Within GGA-PBEsol, Nb2Mo4IrPt (space group Pmmm) (remark: without LO-TO splitting) is found to have a highest optical phonon frequency at Γ of 333 cm⁻¹.
Within PET-OMat-S (machine-learned potential), BiBaNa (space group F4̄3m) (remark: without LO-TO splitting) is found to have a highest optical phonon frequency at Γ of 115 cm⁻¹.
CdRb₂F₄ (space group I4/mmm) was studied in AM05 (remark: without LO-TO splitting), where its highest optical phonon frequency at Γ equals 397 cm⁻¹.
Al₂GaInP₄ (space group P4̄2m) (+2.4% [001] uniaxial strain, lateral dimensions fixed) was studied in GFN1-xTB (tight binding) (remark: without LO-TO splitting), where its highest optical phonon frequency at Γ equals 351 cm⁻¹.
Within GGA-PBEsol, Al₂PtNb (space group P4/mmm) (+0.75% [001] uniaxial strain) (remark: without LO-TO splitting) is found to have a highest optical phonon frequency at Γ of 341 cm⁻¹.
GaZnAgSe₃ (space group Cm) was studied in GGA-PBEsol (remark: without LO-TO splitting), where its highest optical phonon frequency at Γ equals 262 cm⁻¹.
NiMoSi₂ (space group P4/nmm) was studied in PET-OMAD-S (machine-learned potential) (remark: without LO-TO splitting), where its highest optical phonon frequency at Γ equals 447 cm⁻¹.
ZnPb₄S₅ (space group I4̄m2) was studied in r²SCAN (remark: without LO-TO splitting), where its highest optical phonon frequency at Γ equals 261 cm⁻¹.